{"compound": "hexagonal TbRu3B2 (terbium ruthenium boride)", "space_group": "P6/mmm, no. 191", "method": "r2SCAN meta-GGA", "N(E) within ~0.4 eV of E_F [states/eV per atom]": 0.856, "spin polarisation near the Fermi level [%]": -20.08, "largest local spin magnetic moment μ_spin [μ_B]": 5.940}
{"compound": "RbTlAu2I4", "space_group": "I222", "system": "(010) surface, 8.5 Å film", "method": "r2SCAN+rVV10", "conduction band minimum below the vacuum level [eV]": 3.1}
{"compound": "trigonal Ga3N2P(10-10) surface", "space_group": "P31m, no. 157", "system": "thickness t = 5.1 Å", "method": "HSE06 hybrid DFT", "calculated minimum vertical band gap [eV]": 2.137}
{"compound": "Ti4AuAg", "space_group": "P4/mmm", "system": "neutral Au vacancy, 24-atom cell", "method": "WC", "N(E) within ~0.4 eV of E_F [states/eV per atom]": 0.866}
{"compound": "orthorhombic LaScAl2O6 (lanthanum scandium aluminum oxide)", "space_group": "Imm2, no. 44", "method": "r2SCAN+rVV10", "remark": "doubtful: it includes the strain energy of another functional's geometry", "ΔE_f [eV per atom]": -3.6}
{"compound": "trigonal Zr6IrTe2 (zirconium iridium telluride)", "space_group": "P31m, no. 157", "method": "r2SCAN meta-GGA", "N(E) within ~0.4 eV of E_F [states/eV per atom]": 0.634}
{"compound": "InGeS3", "system": "free-standing 2D crystal", "method": "DFT (PBEsol)", "ionization energy [eV]": 5.6}
{"compound": "cubic RhZnSb (rhodium zinc antimonide)", "space_group": "F-43m, no. 216", "system": "Bi_Sb, 1 of 8 replaced", "method": "DFT (PBEsol)", "ΔE_sub [eV]": 0.6}